First-principles data

| Compound | System | Functional | Remark | Dopant segregation energy referenced to the central layers of the film (negative values favour segregation) [eV per Al] |
|---|---|---|---|---|
| unsupported (101) thin film of I41/amd anatase TiO$_{2}$ with a thickness of 6 metal-atom layers | 2×1 cell, bare, 1 Al_Ti + 1 H_i per 39 Å² cell, dopants in the outermost cation layer | r2SCAN+rVV10 | this method missed its lab check | -0.415 |
| isolated slab with 6 metal-atom layers built from bulk ferroelectric Pca21 ZrO$_{2}$ in the (010) orientation | Ps ∥ c, clean 2×1 surface supercell, 1 Al_Zr and 1 H_i per 54 Å² cell, placed in cation layer 2 | r2SCAN+rVV10 | this method missed its lab check | -0.678 |
| isolated slab with 6 metal-atom layers built from bulk ferroelectric Pca21 HfO$_{2}$ in the (111) orientation | polar axis along c, 1×2 supercell (90 Å²) with 2 OH⁻ adsorbed on the positive surface and 2 H⁺ on the negative surface, 2 Al substituting for Hf and 1 oxygen vacancy, dopants in the outermost cation layer of the positive polar surface | PBEsol on r2SCAN+rVV10 geometries | the same calculation in r2SCAN+rVV10 missed its lab check; includes a lasting rearrangement of the host | -1.201 |